First-principles data

## amorphous In-Ga oxide (In:Ga = 3:1), O atom (bonded to 3 In; 1.68 Å from the defect) at an O vacancy holding two H (charge +2; as one H on metal and a hydroxyl; the missing O was bonded to 1 In and 2 Ga; nearest metals In at 1.8 Å, Ga at 1.8 Å, Ga at 2.7 Å, Ga at 2.9 Å and Ga at 3.5 Å)
HSE06 on r²SCAN geometries results
remark: such values missed their lab check; a learned potential made the glass
¹⁷O NMR quadrupolar coupling parameter C_Q: 5.04 MHz

## isolated neutral Br–Hg atom pair, lowest electronic state found, the interaction energy over the bare nuclei's repulsion
scalar-relativistic r²SCAN results
remark: not checked against measurements
screening function χ at an internuclear separation of 0.35 Å: 0.0832
screening function χ at an internuclear separation of 0.4 Å: 0.0656
screening function χ at an internuclear separation of 0.45 Å: 0.0521
screening function χ at an internuclear separation of 0.5 Å: 0.0412
screening function χ at an internuclear separation of 0.6 Å: 0.0264
screening function χ at an internuclear separation of 0.7 Å: 0.0178

## substitutional Cl on the O site in amorphous Ga-Zn-O (Ga:Zn = 1:1), at an O site originally bonded to Ga at 1.79 Å, Zn at 1.90 Å, Zn at 1.95 Å, Fermi level at the conduction band minimum, against ½Cl2 and ½O2
HSE06 (relaxed in HSE06) results
remark: a learned potential made the glass; not checked against measurements; one site in one model; the ion has left its site, so it's more like an interstitial near a neutral vacancy
defect formation energy, q = -1: 1.66 eV

## a-Al2O3 (7.2 OH/nm²), reaction C4H11OSi* + H* → C4H12OSi at a full inhibitor layer of butylsilane (bound by SiH3(nBu) + H* → SiC4H11* + H2; 2.7 per nm²), 1.11 nm² cell
transition-state theory on rev-vdW-DF2//r²SCAN+rVV10 results
remark: r2SCAN+rVV10 missed its lab check on layers' densities and losses; one patch of a glass that a learned potential made; the reference surface relaxed to a lower form; the slab has a lower form
forward Arrhenius activation energy at 250 °C: 0.30 eV
250 °C rate constant in the forward direction, as log10(k/s⁻¹): 10.1
log10 of the reverse rate constant in s⁻¹ at 250 °C: 12.5
Arrhenius activation energy for desorption of the gaseous product at 250 °C: 1.13 eV
log10 k_des (k_des in s⁻¹) for the gaseous product at 250 °C: 7.9

## gas-phase reaction Sn(vinyl)4 → SnH(vinyl)3 + C2H2
CCSD(T)//PBE0-D3(BJ) results
remark: not checked against measurements
enthalpy of activation at 298 K (one step): 337.4 kJ mol⁻¹

## a-HfO2 (6.7 OH/nm²), surface Hf atom (bonded to 6 O, and to O of the adsorbate; 3.2 Å below the adsorbate-free surface's top heavy atom) beside intact adsorbed SiMe3(OMe), coverage 0.84 per nm²
HSE06 ΔSCF on r²SCAN+rVV10 geometries results
remark: its lab check passed, but had no case like this; one small patch, and a learned potential made the glass; its calibration, in a metal, may not carry over; less sure for a transition metal in a compound
Hf 4f7/2 XPS binding energy referred to the vacuum level of the surface before adsorption and calibrated to a single measured peak: 20.80 eV

## film of HfO2 on SiO2-covered Si(001), Si atom (bonded to 1 H at 1.49 Å, 2 O at 1.62 to 1.63 Å and 1 Si at 2.37 Å; bonded to the added H; 0.1 Å into the Si from the Si/SiO2 interface at the channel's upper face) at interstitial H (charge 0; spin moment 1 μB; 0.2 Å into the Si from the Si/SiO2 interface at the channel's upper face) in a stack
PBEsol ΔSCF on HSE06 geometries results
remark: atoms' shifts narrowly missed their lab check; one small model of the interface; the frozen core made Si's shifts 12% too large in test molecules
Si 2p initial-state shift with respect to the average binding energy in the interior of the silicon without the defect: 0.92 eV
Si 2p BE shift due to core-hole screening, relative to the mean line inside the Si in the absence of the defect: 0.85 eV

## dissociative attachment of a free electron to PF4 (gas phase, products PF3⁻ and F)
r²SCAN-D4//ωB97X-D3(BJ) results
remark: not checked against measurements
Eth (thermochemical, 0 K): 2.89 eV

## low-density a-InGaZnO4 model with ρ = 5.53 g·cm⁻³, Ga atom (bonded to 4 O at 1.82 to 1.86 Å), defect-free, quenched sample 2
r²SCAN with semicore states results
remark: such values missed their lab check; a learned potential made the glass; the sign means little, as η is near 1
C_Q(⁷¹Ga): -13.4 MHz

## gas-phase dissociative electron attachment e⁻ + HfF(NMe2)2 → Hf(NMe2)2⁻ + F
PBE0-D3(BJ)//ωB97X-D3(BJ) results
remark: not checked against measurements
Eth (thermochemical, 0 K): 6.66 eV

## α-quartz SiO2 in P3221, Ag on Si's site, charge -2, spin 1/2, about C2 symmetry, nucleus: O with 1 Si at 1.55 Å and 1 Ag at 2.19 Å, 2.19 Å from the atom with the most spin, mean of 2 alike
r²SCAN on HSE06 geometries results
remark: in a test radical the isotropic part was over 25% off the all-electron value
¹⁷O A_iso: -42.4 MHz
electron–nuclear dipolar coupling constant T for ¹⁷O (A∥ = A_iso + 2T): -14.8 MHz

## initially bare wurtzite ZnO(10-10) after substitution of 6.0 O/nm² by S, 1.34 nm² cell
rev-vdW-DF2//r²SCAN+rVV10 results
shift of the vacuum level from the unmodified surface, relative to the potential deep in the slab: 0.26 eV

## bare Ru(0001), reaction Ru(tmm)(CO)3 → C7H5O3Ru* + H* (by C-H scission; Ru(tmm)(CO)3 = tricarbonyl(trimethylenemethane)ruthenium) at a full inhibitor layer of iodoethane (bound by EtI → C2H4* + I* + ½ H2; 2.5 per nm²), 1.57 nm² cell, gas at 10 Pa
transition-state theory on rev-vdW-DF2//r²SCAN+rVV10 results
remark: not checked against measurements; an unconfirmed saddle; with estimated vibrations
log10 of the rate constant from the adsorbed state in s⁻¹ at 250 °C: 1.0

## Si in Fd-3m, in tension along [100], other stresses relaxed
r²SCAN results
stored elastic energy at 30% elongation: 678.5 meV atom⁻¹
stored elastic energy at 32.5% elongation: 758.0 meV atom⁻¹

## aqueous conversion of [Zn(C3H4N2)(OH)(H2O)3]⁺ (trigonal bipyramidal, singlet, ligand bound by 1 ring N, protonated at ring N) to [Zn(C3H4N2)(OH)(H2O)2]⁺ (tetrahedral, singlet, ligand bound by 1 ring N, protonated at ring N), balanced by liquid water; ligand, in any protonation state: imidazole
ωB97M-V/SMD//B3LYP-D4 with 12 explicit outer waters and a learned potential's vibrations results
remark: not checked against measurements; unsure by about 10 kJ/mol
ΔG⦵ at 25 °C: 4.0 kJ mol⁻¹

## the Rh adatom on Rh/Si-terminated B20 RhSi(100), ideal cut, lowest-energy termination
r²SCAN + transition-state theory with r²SCAN vibrations results
remark: this method missed its lab check on pure metals' adatoms; a lower path may exist
log10 defect diff. coeff. (cm²/s) at 300 °C (slower of two orthogonal in-plane axes): -16.0
decadic logarithm of δD in cm³ s⁻¹ for mass transport by surface diffusion at 100 °C along the slower of two mutually perpendicular surface axes, with the crystal at stoichiometry: -47.7
decadic logarithm of δD in cm³ s⁻¹ for mass transport by surface diffusion at 300 °C along the slower of two mutually perpendicular surface axes, with the crystal at stoichiometry: -34.6
decadic logarithm of δD in cm³ s⁻¹ for mass transport by surface diffusion at 400 °C along the slower of two mutually perpendicular surface axes, with the crystal at stoichiometry: -31.0